Computed values

According to HSE06, the (11-20) surface of 4H-Ag in P63/mmc (4.3 Å film) has a theoretical band gap of 0.00 eV. In the lab, bulk Ag (Fm-3m) shows a band gap of 0 eV (a metal, no gap).